Computed values

crystal	space group	case	theory	largest shift of a host atom [Å]
hexagonal TiNbGaC	P-6m2, No. 187	neutral native C interstitial, 32-atom simulation cell	r2SCAN meta-GGA	0.153